First-principles data

| Crystal | Symmetry | Case | Theory | Remark | Surface energy σ [J m-2] |
|---|---|---|---|---|---|
| fluorite-type H$_{2}$Ti(110) surface | - | 10.8 Å slab | BLYP | doubtful: it includes the strain energy of another functional's geometry | 1.31 |
| hexagonal Ge$_{2}$Pd$_{6}$Si(10$\bar{1}$0) surface | P$\bar{6}$2m | 17.4 Å slab | LDA | doubtful: it includes the strain energy of another functional's geometry | 1.64 |
| ferroelectric LiNbO3 | R3c | (11-20) surface, 7.8 Å film | PBE | - | 1.02 |
| rhombohedral Pb$_{5}$S$_{3}$Te$_{2}$(11$\bar{2}$0) surface | R$\bar{3}$m | 8.6 Å slab | LDA | doubtful: it includes the strain energy of another functional's geometry | 0.49 |